Simulation summary

formula  space group  case  functional  result
rock-salt ScSb  Fm-3m  (100) surface  BEEF-vdW, on RPBE's structures  E_ads(O) from BEEF-vdW -0.51 eV
scandium aluminum boride (ScAl2B6)  P6/mmm  (0001) facet  BEEF-vdW, on RPBE's structures  E_ads(O) from BEEF-vdW -2.38 eV
zirconium molybdenum nitride (ZrMoN)  P4/nmm  (100) facet, slab: large  BEEF-vdW, on RPBE's structures  E_ads(O) from BEEF-vdW -2.38 eV
Ca-Mg-Al compound CaMgAl3  I-4m2  (112) facet, slab: large  BEEF-vdW, on RPBE's structures  E_ads(O) from BEEF-vdW -2.32 eV
W-Mo compound WMo  Cmmm  (001) facet  BEEF-vdW, on RPBE's structures  E_ads(O) from BEEF-vdW -1.75 eV; E_ads(N) from BEEF-vdW -1.73 eV; BEEF-vdW adsorption energy of N relative to that of O 0.02 eV
Sc4HfN5  Immm  (010) surface  BEEF-vdW, on RPBE's structures  E_ads(O) from BEEF-vdW -0.17 eV
Fe-Co-Al compound Fe4CoAl2  R-3m  (11-20) facet  BEEF-vdW, on RPBE's structures  E_ads(O) from BEEF-vdW -1.14 eV
yttrium germanide (Y3Ge2)  P4/mbm  (310) facet  BEEF-vdW, on RPBE's structures  E_ads(O) from BEEF-vdW -3.85 eV
manganese cobalt boride (Mn2Co21B6)  Fm-3m  (111) facet  BEEF-vdW, on RPBE's structures  E_ads(O) from BEEF-vdW -0.32 eV
Mn-Ni compound MnNi4  I4/m  (121) facet  BEEF-vdW, on RPBE's structures  E_ads(O) from BEEF-vdW -0.20 eV
titanium tantalum nitride (TiTaN)  P4/nmm  (001) facet  BEEF-vdW, on RPBE's structures  E_ads(O) from BEEF-vdW -0.37 eV; E_ads of OH (BEEF-vdW) -0.82 eV; BEEF-vdW adsorption energy difference E_ads(O) − E_ads(OH) 0.45 eV
scandium zirconium nitride (ScZr4N5)  I4/m  (001) facet  BEEF-vdW, on RPBE's structures  E_ads(O) from BEEF-vdW -1.00 eV